Simulation summary

triclinic SrCuAgGeS3Se [P1, no. 1] by PET-OMAD-S (machine-learned potential) -> atomic volume 21.2 Å³/atom